Calculated properties

At the r2SCAN level, S substituting for Ni at the Σ5 (210)[001] symmetric tilt grain boundary in fluorite NiSi₂ (replacing the least crowded nickel atom, one solute atom for every 1.30 nm²) (remark: not checked against measurements; the solute relaxes over 1 Å off that site) shows an E_seg relative to a substitutional site in bulk NiSi₂ (negative if bound) of -2.66 eV.